First-principles data

At the r²SCAN level, Ta3Ni2 (I4/mmm) shows a cell volume per atom of 15.1 Å^3/atom.
According to r²SCAN, Hf3AlC (Cmcm) has a ρ of 11.04 g/cm3, an avg. NN distance rNN of 2.395 Å, a lattice parameter a of 3.348 Å, a lattice parameter b of 11.47 Å, a cell parameter along the c axis of 9.003 Å and an average distance from Hf to its 2 nearest neighbors of 2.276 Å.
At the SCAN+rVV10 level, ScZrZn2 (P4/mmm) (remark: doubtful: it includes the strain energy of another functional's geometry) shows a formation energy of -0.41 eV/atom.
According to r2SCAN+rVV10, the Fe2CoNi(11-20) surface (R3m) (film 4.9 angstroms in thickness) (remark: doubtful: the cells may differ in a second way, such as a distortion that only some of them made, so their differences needn't come from the stated change) has a vacuum work function of 4.27 eV.